Computed values

crystal, symmetry, theory, wavenumber of the lowest-lying optical phonon at the Brillouin zone centre (negative if imaginary) [1/cm]
intermetallic FeCo3Ga4, "P4/mmm, no. 123", PBEsol, 100.4